r2SCAN shifted to the HSE06 gap gives LiBa2AgH6 (space group Fm-3m) a direct absorption at 589 nm of 1.2 per μm and an efficiency of an ideal solar cell 0.5 μm thick by direct absorption of 19.8 %. r2SCAN shifted to the HSE06 gap predicts that VIrSi (space group F-43m) has a direct absorption at 589 nm of 22 per μm and an efficiency of an ideal solar cell 0.5 μm thick by direct absorption of 11.2 %. r2SCAN+rVV10 shifted to the HSE06 gap predicts that Tl₂TcBr₆ (space group Fm-3m) has a direct absorption at 589 nm of 0.00 per μm and an efficiency of an ideal solar cell 0.5 μm thick by direct absorption of 8.4 %. r2SCAN shifted to the HSE06 gap + SOC gives Pb₃P₂S₈ (space group P2₁3) a direct absorption at 589 nm of 0.00 per μm and an efficiency of an ideal solar cell 0.5 μm thick by direct absorption of 9.9 %. r2SCAN shifted to the HSE06 gap + SOC gives ordered Hg₀.₂₅Cd₀.₇₅Te (space group P-43m) a direct absorption at 589 nm of 8.3 per μm and an efficiency of an ideal solar cell 0.5 μm thick by direct absorption of 26.1 %. r2SCAN shifted to the HSE06 gap predicts that Ca₂Ge (dicalcium germanide) (space group Fm-3m) has a direct absorption at 589 nm of 20 per μm and an efficiency of an ideal solar cell 0.5 μm thick by direct absorption of 30.2 %. r2SCAN+rVV10 shifted to the HSE06 gap gives Fr₂RbInI₆ (space group Fm-3m) a direct absorption at 589 nm of 0.00 per μm and an efficiency of an ideal solar cell 0.5 μm thick by direct absorption of 5.4 %. r2SCAN shifted to the HSE06 gap gives MnFe₃S₄ (space group P-43m) a direct absorption at 589 nm of 0.00 per μm and an efficiency of an ideal solar cell 0.5 μm thick by direct absorption of 9.0 %.